Within r²SCAN+SOC, Ba3Mg3In2Ga (P-62m) (+3% biaxial strain in the (11-20) plane) is found to have a near-Fermi-level density of states (DOS, window half-width ≈ 0.2 eV) of 0.845 states/eV per atom and an average in-plane stress (tensile positive) of 1.252 GPa.
Within GGA-PBEsol, CaAl2Sb (P4/mmm) is found to have a near-Fermi-level density of states (DOS, window half-width ≈ 0.2 eV) of 0.458 states/eV per atom.